1. Co₂NiCuAl₄ (P4/mmm, No. 123), neutral Co vacancy defect, 32-atom host supercell: DFT-PBEsol density of states within about 0.4 eV of the Fermi energy 0.498 states/eV per atom, spin polarisation of the electronic states near the Fermi level -2.68 %, total spin moment per cell 1.331 Bohr magnetons, largest single-site spin moment (m_max) 0.330 Bohr magnetons
2. Ca₅Ag₂Al (Fmmm, No. 69), neutral Ag-on-Al antisite, 32-atom host supercell: DFT-PBEsol density of states within about 0.4 eV of the Fermi energy 0.689 states/eV per atom